Computed values

With rev-vdW-DF2, we obtain for Ir in place of one Si atom in the top plane of the Co/Si-terminated CoSi(100) surface a height of Ir relative to the top atomic plane of the clean surface of 0.14 Å, an off-center displacement of Ir of 0.23 Å, an Ir–Co nearest-neighbour distance of 2.42 Å, an Ir–Si nearest-neighbour distance of 2.57 Å, a q_Bader(Ir) of -0.52 e and a max. host atom displacement of 0.12 Å.